First-principles data

Crystal & Space group & Method & Result & expt. \\
\hline
Ba2GdTaSe6 & P21/c & DFT-PBE & maximum on-site magnetic moment 6.88 μ_B; J$_s$ 0.28 T; energy gain of the FM state over the most stable alternative spin configuration 0.0 meV per magnetic atom & - \\
Ce$_3$Co$_2$Ge$_7$ & Cmmm, no. 65 & DFT (r2SCAN) & ΔE$_f$ -0.6 eV atom⁻¹ & - \\
cubic cadmium(II) telluride & - & hybrid DFT (HSE06) & calculated min. direct gap 1.49 eV; ρ$_{calc}$ 5.61 g cm⁻³ & band gap 1.44 eV (298 K), density 5.86 g/cm³ (cubic) \\
WFeP & Pnma, no. 62 & DFT (r2SCAN) & modulus of rigidity (G) 130 GPa; Young's modulus 342 GPa & - \\
Sc$_3$Au$_4$Zn$_2$ & Amm2, no. 38 & DFT (r2SCAN) & modulus of rigidity (G) 29 GPa; Young's modulus 80 GPa & - \\
Cs2MgSn & P3121 & hybrid DFT (HSE06) & calculated min. direct gap 0.79 eV & - \\
ThTi$_2$N$_4$ & Pnma, no. 62 & DFT (r2SCAN) & ΔE$_f$ -1.8 eV atom⁻¹ & - \\
BaZn(BF$_4$)F$_3$ & P2$_1$/m, no. 11 & r²SCAN+rVV10 & magnetization M 0.0 μ_B/atom & - \\